r2SCAN meta-GGA predicts that a neutral S antisite on the Zr site in Hf$_{2}$Zr$_{2}$NbS$_{10}$ [No. 164] (calculated in a cell of 45 atoms) has an electronic DOS in a window of about ±0.4 eV centered on the Fermi energy of 0.199 states/eV per atom. WC predicts that Nb$_{2}$Ru$_{3}$Al [No. 123] has a calculated band gap of 0.00 eV. HSE06 hybrid DFT predicts that a (11-20) film of KCuCl2 (about 10 Å thick (on the ordered crystal's own axes), with Na for the outermost K) has a calculated minimum direct band gap of 4.761 eV. GGA-PBEsol predicts that a neutral Sc antisite on the Sn site (site 1 of 2) in ScPt$_{12}$Sn$_{3}$ [No. 123] (relative to the pure elements, supercell of 32 atoms) has a defect formation enthalpy ΔH$_{f}$ of -2.66 eV. GGA-PBEsol gives the (100) surface of Ta$_{4}$Co$_{5}$ [No. 139] (t$_{film}$ = 4.0 Å) a WF of 3.99 eV. GGA-PBEsol gives eta-Ti$_{3}$N$_{2}$ a calculated band gap of 0.00 eV. r2SCAN meta-GGA gives Mg$_{5}$Au$_{4}$Ge [No. 123] a cell volume per atom of 17.8 Å^3/atom. PET-OMAD-S (machine-learned potential) predicts that a Lu dopant on a Mg site in MgB$_{4}$ [No. 62] (site fraction 1/8) has a substitution energy E$_{sub}$ of -1.00 eV. HSE12s predicts that a Ga dopant on a Si site in Fe$_{2}$Si [No. 164] (site fraction 1/12) has an electronic DOS in a window of about ±0.4 eV centered on the Fermi energy of 0.321 states/eV per atom, a spin polarisation of the electronic states near the Fermi level of -42.05 %, a net spin magnetisation per cell of 60.42 μB and a maximum site-projected spin moment of 3.133 μB. GGA-PBEsol gives a neutral vacancy on the Pt sublattice (site 5 of 5) in RuPt$_{14}$Pd [No. 123] (calculated in a cell of 32 atoms) an electronic DOS in a window of about ±0.4 eV centered on the Fermi energy of 1.421 states/eV per atom. HSE12 gives Ru$_{4}$NiAl$_{3}$Ge$_{2}$ [No. 12] (remark: doubtful: it includes the strain energy of another functional's geometry) a mixing enthalpy with respect to C2/m Ru$_{4}$NiGe$_{5}$ and C2/m Ru$_{4}$NiAl$_{5}$ of -111.9 meV/atom. rev-vdW-DF2 gives NbTi$_{2}$C$_{3}$ [No. 164] an electronic DOS in a window of about ±0.2 eV centered on the Fermi energy of 0.283 states/eV per atom.